alpha-cristobalite SiO<sub>2</sub> (101) surface carrying 4.9 × 10¹⁴ single silanols/cm², band of the C-H stretch of CH bonded to two C and Ir (mixed with the antisymmetric C-H stretch of CH2 bonded to two C; 5 modes per cell) at the reacting site after the step O-H* + Ir(EtCp)(cod) → O-Ir(cod)* + EtCpH (cod = 1,5-cyclooctadiene), in-plane cell area of 1.6 nm²; r2SCAN+rVV10 (remark: the product may have lower forms); average length of the stretching bonds: 1.093 Å; Cartesian harmonic force constant k coupling the two atoms along their bond: 30.1 eV/Å²; relative contribution of the named vibration to the band: 62 %